When CuHg2AlS4 (space group I-4) is calculated with DD-r2SCANH with spin-orbit coupling, the DD-r²SCANH Eg(min. direct) − Eg(fundamental) is 0.00 eV. When TiSnF6 (space group P1) is calculated with DD-r2SCANH with spin-orbit coupling, the DD-r²SCANH Eg(min. direct) − Eg(fundamental) is 0.00 eV. We ran DD-r2SCANH with spin-orbit coupling on Bi(IO3)(SO4) (space group P21/c) and found that its DD-r²SCANH Eg(min. direct) − Eg(fundamental) is 0.04 eV. We ran DD-r2SCANH with spin-orbit coupling on MoBSe3 (space group P-3m1) and found that its DD-r²SCANH Eg(min. direct) − Eg(fundamental) is 0.33 eV. When LiMgAlF6 (space group P-31c) is calculated with DD-r2SCANH, the DD-r²SCANH Eg(min. direct) − Eg(fundamental) is 0.00 eV. We ran DD-r2SCANH with spin-orbit coupling on MgGeF6 (space group R-3) and found that its DD-r²SCANH Eg(min. direct) − Eg(fundamental) is 0.00 eV. When LiNdO2 (space group P21/c) is calculated with DD-r2SCANH (remark: 4f levels left out), the DD-r²SCANH Eg(min. direct) − Eg(fundamental) is 0.33 eV. When RbTlSe (space group R3m) is calculated with DD-r2SCANH with spin-orbit coupling, the DD-r²SCANH Eg(min. direct) − Eg(fundamental) is 0.19 eV. We ran DD-r2SCANH with spin-orbit coupling on RbCuTeS3 (space group Pmn21) and found that its DD-r²SCANH Eg(min. direct) − Eg(fundamental) is 0.02 eV. When LaGaAs2 (space group Cmc21) is calculated with DD-r2SCANH with spin-orbit coupling, the DD-r²SCANH Eg(min. direct) − Eg(fundamental) is 0.00 eV. We ran DD-r2SCANH with spin-orbit coupling on Zn3InPTe3 (space group R3m) and found that its DD-r²SCANH Eg(min. direct) − Eg(fundamental) is 0.00 eV. We ran DD-r2SCANH with spin-orbit coupling on ZnAl2TiN4 (space group Pc) and found that its DD-r²SCANH Eg(min. direct) − Eg(fundamental) is 0.34 eV. When BiVO4 (space group I-42m) is calculated with DD-r2SCANH with spin-orbit coupling, the DD-r²SCANH Eg(min. direct) − Eg(fundamental) is 0.19 eV. We ran DD-r2SCANH with spin-orbit coupling on B1 RbH and found that its DD-r²SCANH Eg(min. direct) − Eg(fundamental) is 0.00 eV. When Cs2NdReN4 (space group Pmn21) is calculated with DD-r2SCANH (remark: 4f levels left out), the DD-r²SCANH Eg(min. direct) − Eg(fundamental) is 0.00 eV. We ran DD-r2SCANH on Li4VO4F (space group Cc) and found that its DD-r²SCANH Eg(min. direct) − Eg(fundamental) is 0.09 eV.